Computed values

| Compound | Space group | System | Method | Remark | Calculated minimum direct energy gap [eV] |
|---|---|---|---|---|---|
| Hg₇S₃SeTe₃ | #160 | on the lattice of Cd7S3SeTe3 | r2SCAN0+SOC | doubtful: the k-mesh, or the interpolation on it, may be too coarse | 0.407 |